Computed values

Within DFT (r2SCAN), Ag₇Al₃(110) surface (space group Pmm2, no. 25) (d_slab = 4.7 Å) is found to have a specific surface energy of 0.8 J/m².

Co₂NiGa₃(110) surface (space group P4/mmm, no. 123) (d_slab = 7.9 Å) was studied in DFT (r2SCAN), where its specific surface energy equals 1.4 J/m².

The (001) surface of titanium diselenide (TiSe₂) (space group Fd-3m, no. 227) (d_slab = 5.0 Å) was studied in PET-MAD-S 1.6+D3(BJ) (machine-learned potential), where its specific surface energy equals 0.6 J/m².

Within DFT-LDA, Co₂PtNi₂(10-11) surface (space group R-3m, no. 166) (d_slab = 6.7 Å) (remark: doubtful: it includes the strain energy of another functional's geometry) is found to have a specific surface energy of 2.8 J/m².

Within DFT (r2SCAN), the (10-11) surface of ZrTa2Ir2Ga2 (space group R-3m) (3.7 Å film) is found to have a specific surface energy of 2.2 J/m².

TiAg₂Cu₃Al₄(010) surface (space group Cm, no. 8) (d_slab = 8.3 Å) was studied in DFT (PBEsol), where its specific surface energy equals 1.2 J/m².

Within hybrid DFT (HSE06), the (110) surface of AlVO4 (space group Cmcm) (9.1 Å film) is found to have a specific surface energy of 1.5 J/m².

Within DFT (PBEsol), Ta₂VRu₅(100) surface (space group Pbam, no. 55) (d_slab = 8.0 Å) is found to have a specific surface energy of 3.3 J/m².

Within hybrid DFT (HSE06), Al₃B₂As₅(11-20) surface (space group R3m, no. 160) (d_slab = 5.6 Å) is found to have a specific surface energy of 0.6 J/m².

Mn₅Ni(10-10) surface (space group P-62m, no. 189) (d_slab = 3.7 Å) was studied in DFT (r2SCAN), where its specific surface energy equals 3.5 J/m².

Within r²SCAN+rVV10, VNi(100) surface (space group P4/nmm, no. 129) (d_slab = 8.8 Å) is found to have a specific surface energy of 3.3 J/m².

Within DFT-LDA, RuAl₂(101) surface (space group I4/mmm, no. 139) (d_slab = 8.8 Å) (remark: doubtful: it includes the strain energy of another functional's geometry) is found to have a specific surface energy of 2.5 J/m².

Within hybrid DFT (HSE06), SrNiSi₃(100) surface (space group I4mm, no. 107) (d_slab = 10.4 Å) (remark: doubtful: it includes the strain energy of another functional's geometry) is found to have a specific surface energy of 0.9 J/m².

Ru₆Al₅P(001) surface (space group Immm, no. 71) (d_slab = 18.8 Å) was studied in DFT (r2SCAN), where its specific surface energy equals 2.5 J/m².

CuZnGaSe₃(010) surface (space group Cm, no. 8) (d_slab = 4.0 Å) was studied in DFT (r2SCAN), where its specific surface energy equals 0.3 J/m².

The (10-11) surface of Y2N (space group R-3m) (8.9 Å film) was studied in MS0 (remark: doubtful: it includes the strain energy of another functional's geometry), where its specific surface energy equals 1.3 J/m².

Within DFT-LDA, the (010) surface of Ca2AuGa (space group Amm2) (6.1 Å film) (remark: doubtful: it includes the strain energy of another functional's geometry) is found to have a specific surface energy of 0.9 J/m².

Within DFT (PBEsol), CrPd₄(110) surface (space group I4/m, no. 87) (d_slab = 8.6 Å) (remark: not the ground state) is found to have a specific surface energy of 2.0 J/m².

Mg₂Zn₃Te₅(100) surface (space group I-4m2, no. 119) (d_slab = 8.8 Å) was studied in DFT (PBEsol), where its specific surface energy equals 0.3 J/m².

Ta₂W₅(0001) surface (space group R-3m, no. 166) (d_slab = 12.9 Å) was studied in DFT (PBEsol), where its specific surface energy equals 3.8 J/m².

Within DFT-LDA, the (100) surface of tetragonal BaO2 (space group I4/mmm) (15.1 Å film) is found to have a specific surface energy of 1.3 J/m².

The (001) surface of La5Ga2 (space group C2/c) (8.7 Å film) was studied in r²SCAN+D3(BJ), where its specific surface energy equals 1.0 J/m².

Within HSE12, MgLa₃Al(001) surface (space group Cmcm, no. 63) (d_slab = 8.2 Å) (remark: doubtful: it includes the strain energy of another functional's geometry) is found to have a specific surface energy of 0.8 J/m².

Within DFT (r2SCAN), SrYAgSSe₂(110) surface (space group Cmcm, no. 63) (d_slab = 11.8 Å) is found to have a specific surface energy of 0.7 J/m².